DFT results

PET-OMAD-S (machine-learned potential) gives Pb2ZnSTe2 [P-3m1] a heat of formation of -0.35 eV per atom.
PET-MAD-S 1.6 (machine-learned potential) predicts that Ga3BP4 [P-43m] has a heat of formation of -0.38 eV per atom.
PET-OMAD-S (machine-learned potential) gives In3PAsSb [Imm2] a heat of formation of -0.13 eV per atom.
r2SCAN+D3(BJ) predicts that β-cristobalite SiO2 [I-42d] (remark: doubtful: it includes the strain energy of another functional's geometry) has a heat of formation of -2.93 eV per atom. In the lab, SiO2 (alpha, P3121) shows a formation enthalpy of -910.94 kJ/mol, or -3.1471 eV/atom (298 K).
DFT-PBEsol gives MgCaO2 (magnesium calcium oxide) [R-3m] a heat of formation of -2.85 eV per atom.
DFT-PBEsol gives KSnSb (potassium tin antimonide) [P63mc] a heat of formation of -0.33 eV per atom.
DFT-r2SCAN gives Cu3AsS4 [I-42m] a heat of formation of -0.31 eV per atom. In the lab, Cu3AsS4 (phase not stated) shows a formation enthalpy of -172.2 kJ/mol (298 K, EMF).
PET-OMat-S (machine-learned potential) gives Ga2PAs [R-3m] a heat of formation of -0.02 eV per atom.
DFT (LDA) predicts that YRh3Al [Pm-3m] has a heat of formation of -0.26 eV per atom.
DFT-PBEsol gives TiH2 (titanium hydride) [P42/mnm] (remark: doubtful: it relaxed to a cell whose proportions differ from the given one's by over 8%) a heat of formation of -0.36 eV per atom. Experiment gives TiH2 (cubic, Fm-3m) a formation enthalpy of -144 kJ/mol (298 K).
DFT-PBEsol gives Cr3Si-type Nb3Si a heat of formation of -0.42 eV per atom.
DFT-PBEsol gives TaVC2 (tantalum vanadium carbide) [P-6m2] a heat of formation of -0.16 eV per atom.
DFT (LDA) predicts that Sc4AsP3 [Pm-3m] has a heat of formation of -1.59 eV per atom.
PET-OMAD-S (machine-learned potential) predicts that Pd2Si [Fm-3m] has a heat of formation of -0.70 eV per atom. In the lab, Pd2Si (P-62m) shows a formation enthalpy of -240 kJ/mol (298 K).
DFT-PBEsol gives L12 AgPt3 [Pm-3m] a heat of formation of 0.03 eV per atom.
DFT-r2SCAN predicts that K2CdCl4 [I4/mmm] has a heat of formation of -1.84 eV per atom.
DFT-PBEsol gives Rb4Br3Cl [Pm-3m] a heat of formation of -1.88 eV per atom.
DFT (LDA) predicts that the Ru-Rh-Ni-Al compound RuRhNiAl3 [P4mm] has a heat of formation of -0.83 eV per atom.
DFT-r2SCAN gives the Sc-Pt compound ScPt2 [Fd-3m] (remark: doubtful: it includes the strain energy of another functional's geometry) a heat of formation of -1.02 eV per atom.
DFT (LDA) gives Ba3CdF8 (barium cadmium fluoride) [Pm-3m] a heat of formation of -3.60 eV per atom.
DFT-PBEsol predicts that MoZr2C2N [P3m1] has a heat of formation of -0.85 eV per atom.
PET-OMat-S (machine-learned potential) gives InBN2 [P-4m2] a heat of formation of 0.01 eV per atom.
DFT-r2SCAN gives Ti3MoAl2N2 (titanium molybdenum aluminum nitride) [P3m1] a heat of formation of -1.05 eV per atom.
PET-OMAD-S (machine-learned potential) predicts that AgAlSi [P4/nmm] has a heat of formation of 0.15 eV per atom.